First-principles data

Co₆Ge₅SiZr (P6mm), +3% equibiaxial strain in (0001) by LAK → mean atomic volume 13.8 Å^3/atom